Formula  Space group  Functional  Remark  Result  experiment
YCuIn  P-62m  DFT (r2SCAN)  metallic, and in good metals electrons carry most of the heat  electronic thermal conductivity by Wiedemann Franz at 300 K 30 W/(m K); bulk over shear modulus 1.73; longitudinal sound speed 4.56 km/s; transverse sound speed 2.61 km/s; mean sound speed 2.90 km/s; Debye temperature 313 K; minimum lattice thermal conductivity 0.72 W/(m K)  -
ThCr2Si2-type BaRh2As2  I4/mmm  DFT (r2SCAN)  metallic, and in good metals electrons carry most of the heat  electronic thermal conductivity by Wiedemann Franz at 300 K 19 W/(m K); bulk over shear modulus 1.99; longitudinal sound speed 4.24 km/s; transverse sound speed 2.33 km/s; mean sound speed 2.59 km/s; Debye temperature 278 K; minimum lattice thermal conductivity 0.64 W/(m K)  -
Ti₂TaNbC₄  P2/m  DFT (r2SCAN)  metallic, and in good metals electrons carry most of the heat  electronic thermal conductivity by Wiedemann Franz at 300 K 41 W/(m K); bulk over shear modulus 1.35; longitudinal sound speed 8.46 km/s; transverse sound speed 5.16 km/s; mean sound speed 5.70 km/s; Debye temperature 771 K; minimum lattice thermal conductivity 2.2 W/(m K)  -
DyPdGa  Pnma  DFT (r2SCAN)  metallic, and in good metals electrons carry most of the heat  electronic thermal conductivity by Wiedemann Franz at 300 K 17 W/(m K); bulk over shear modulus 3.99; longitudinal sound speed 3.81 km/s; transverse sound speed 1.65 km/s; mean sound speed 1.87 km/s; Debye temperature 207 K; minimum lattice thermal conductivity 0.55 W/(m K)  -
MoCo₂B₄  Immm  DFT (r2SCAN)  metallic, and in good metals electrons carry most of the heat  electronic thermal conductivity by Wiedemann Franz at 300 K 65 W/(m K); bulk over shear modulus 1.63; longitudinal sound speed 8.83 km/s; transverse sound speed 5.13 km/s; mean sound speed 5.69 km/s; Debye temperature 844 K; minimum lattice thermal conductivity 2.6 W/(m K)  -
Ca₃CuAg  P2₁/m  DFT (r2SCAN)  metallic, and in good metals electrons carry most of the heat  electronic thermal conductivity by Wiedemann Franz at 300 K 34 W/(m K); bulk over shear modulus 2.43; longitudinal sound speed 3.77 km/s; transverse sound speed 1.94 km/s; mean sound speed 2.18 km/s; Debye temperature 214 K; minimum lattice thermal conductivity 0.46 W/(m K)  -
TiCr₂  Fd3̄m  DFT (r2SCAN)  metallic, and in good metals electrons carry most of the heat  electronic thermal conductivity by Wiedemann Franz at 300 K 52 W/(m K); bulk over shear modulus 2.67; longitudinal sound speed 7.08 km/s; transverse sound speed 3.54 km/s; mean sound speed 3.97 km/s; Debye temperature 500 K; minimum lattice thermal conductivity 1.4 W/(m K)  -
YNi₆Ge₄  P6̄m2  DFT (r2SCAN)  metallic, and in good metals electrons carry most of the heat  electronic thermal conductivity by Wiedemann Franz at 300 K 20 W/(m K); bulk over shear modulus 2.72; longitudinal sound speed 5.46 km/s; transverse sound speed 2.71 km/s; mean sound speed 3.04 km/s; Debye temperature 381 K; minimum lattice thermal conductivity 1.1 W/(m K)  -
Sc₄NbRu₅  P4/mmm  DFT (r2SCAN)  metallic, and in good metals electrons carry most of the heat  electronic thermal conductivity by Wiedemann Franz at 300 K 110 W/(m K); bulk over shear modulus 2.26; longitudinal sound speed 5.81 km/s; transverse sound speed 3.06 km/s; mean sound speed 3.42 km/s; Debye temperature 403 K; minimum lattice thermal conductivity 1.0 W/(m K)  -
Hf₄AlC₂Te  P6̄m2  DFT (r2SCAN)  metallic, and in good metals electrons carry most of the heat  electronic thermal conductivity by Wiedemann Franz at 300 K 34 W/(m K); bulk over shear modulus 1.34; longitudinal sound speed 5.15 km/s; transverse sound speed 3.15 km/s; mean sound speed 3.48 km/s; Debye temperature 402 K; minimum lattice thermal conductivity 0.96 W/(m K)  -
Hf₂WIn  P4/mmm  DFT (r2SCAN)  metallic, and in good metals electrons carry most of the heat  electronic thermal conductivity by Wiedemann Franz at 300 K 26 W/(m K); bulk over shear modulus 2.06; longitudinal sound speed 4.10 km/s; transverse sound speed 2.23 km/s; mean sound speed 2.49 km/s; Debye temperature 273 K; minimum lattice thermal conductivity 0.65 W/(m K)  -
Zr8RhPd3  P4/mmm  DFT (r2SCAN)  metallic, and in good metals electrons carry most of the heat  electronic thermal conductivity by Wiedemann Franz at 300 K 22 W/(m K); bulk over shear modulus 2.67; longitudinal sound speed 4.97 km/s; transverse sound speed 2.48 km/s; mean sound speed 2.78 km/s; Debye temperature 306 K; minimum lattice thermal conductivity 0.75 W/(m K)  -
Y₅RuCu₄  P4/mmm  DFT (r2SCAN)  metallic, and in good metals electrons carry most of the heat  electronic thermal conductivity by Wiedemann Franz at 300 K 28 W/(m K); bulk over shear modulus 2.09; longitudinal sound speed 4.54 km/s; transverse sound speed 2.45 km/s; mean sound speed 2.74 km/s; Debye temperature 297 K; minimum lattice thermal conductivity 0.70 W/(m K)  -
TiW3  Immm  DFT (r2SCAN)  metallic, and in good metals electrons carry most of the heat  electronic thermal conductivity by Wiedemann Franz at 300 K 64 W/(m K); bulk over shear modulus 2.71; longitudinal sound speed 4.93 km/s; transverse sound speed 2.45 km/s; mean sound speed 2.75 km/s; Debye temperature 326 K; minimum lattice thermal conductivity 0.87 W/(m K)  -
Ti3P-type Nb3Si  P42/n  DFT (r2SCAN)  metallic, and in good metals electrons carry most of the heat  electronic thermal conductivity by Wiedemann Franz at 300 K (PBEsol) 6.6 W/(m K); bulk over shear modulus 2.46; longitudinal sound speed 6.26 km/s; transverse sound speed 3.21 km/s; mean sound speed 3.60 km/s; Debye temperature 417 K; minimum lattice thermal conductivity 1.1 W/(m K)  Nb3Si (A15, Pm-3n): Debye temperature = 310 K
NbRh₄Al₅  P4/mmm  DFT (r2SCAN)  metallic, and in good metals electrons carry most of the heat  electronic thermal conductivity by Wiedemann Franz at 300 K 62 W/(m K); bulk over shear modulus 1.83; longitudinal sound speed 6.67 km/s; transverse sound speed 3.75 km/s; mean sound speed 4.17 km/s; Debye temperature 517 K; minimum lattice thermal conductivity 1.4 W/(m K)  -
Sr₂PtZn  R3m  r2SCAN+rVV10  metallic, and in good metals electrons carry most of the heat  electronic thermal conductivity by Wiedemann Franz at 300 K (r2SCAN) 49 W/(m K); bulk over shear modulus 2.63; longitudinal sound speed 2.81 km/s; transverse sound speed 1.41 km/s; mean sound speed 1.58 km/s; Debye temperature 148 K; minimum lattice thermal conductivity 0.31 W/(m K)  -
LaPtGa₂Al  Imm2  DFT (r2SCAN)  metallic, and in good metals electrons carry most of the heat  electronic thermal conductivity by Wiedemann Franz at 300 K 27 W/(m K); bulk over shear modulus 2.16; longitudinal sound speed 4.38 km/s; transverse sound speed 2.34 km/s; mean sound speed 2.62 km/s; Debye temperature 287 K; minimum lattice thermal conductivity 0.68 W/(m K)  -
Zr₃NiIr₂ZnAl₂  Amm2  DFT (r2SCAN)  metallic, and in good metals electrons carry most of the heat  electronic thermal conductivity by Wiedemann Franz at 300 K 16 W/(m K); bulk over shear modulus 2.82; longitudinal sound speed 5.11 km/s; transverse sound speed 2.51 km/s; mean sound speed 2.82 km/s; Debye temperature 328 K; minimum lattice thermal conductivity 0.86 W/(m K)  -
Zr₂Fe₃Ge  P6₃/mmc  DFT (r2SCAN)  metallic, and in good metals electrons carry most of the heat  electronic thermal conductivity by Wiedemann Franz at 300 K (PBEsol) 22 W/(m K); bulk over shear modulus 1.50; longitudinal sound speed 5.75 km/s; transverse sound speed 3.41 km/s; mean sound speed 3.78 km/s; Debye temperature 455 K; minimum lattice thermal conductivity 1.1 W/(m K)  -
Mg₂Ni₃Ge  R3̄m  DFT (r2SCAN)  metallic, and in good metals electrons carry most of the heat  electronic thermal conductivity by Wiedemann Franz at 300 K (PBEsol) 64 W/(m K); bulk over shear modulus 1.78; longitudinal sound speed 6.14 km/s; transverse sound speed 3.48 km/s; mean sound speed 3.87 km/s; Debye temperature 484 K; minimum lattice thermal conductivity 1.3 W/(m K)  -
AuZnIn  F4̄3m  DFT (r2SCAN)  metallic, and in good metals electrons carry most of the heat  electronic thermal conductivity by Wiedemann Franz at 300 K 95 W/(m K); bulk over shear modulus 5.82; longitudinal sound speed 3.26 km/s; transverse sound speed 1.22 km/s; mean sound speed 1.38 km/s; Debye temperature 149 K; minimum lattice thermal conductivity 0.42 W/(m K)  -
Sc2IrSn  P4/mmm  DFT (r2SCAN)  metallic, and in good metals electrons carry most of the heat  electronic thermal conductivity by Wiedemann Franz at 300 K 25 W/(m K); bulk over shear modulus 2.43; longitudinal sound speed 4.33 km/s; transverse sound speed 2.23 km/s; mean sound speed 2.50 km/s; Debye temperature 276 K; minimum lattice thermal conductivity 0.67 W/(m K)  -
TaRuRh₂  P4/mmm  DFT (r2SCAN)  metallic, and in good metals electrons carry most of the heat  electronic thermal conductivity by Wiedemann Franz at 300 K 70 W/(m K); bulk over shear modulus 1.81; longitudinal sound speed 6.00 km/s; transverse sound speed 3.39 km/s; mean sound speed 3.77 km/s; Debye temperature 461 K; minimum lattice thermal conductivity 1.2 W/(m K)  -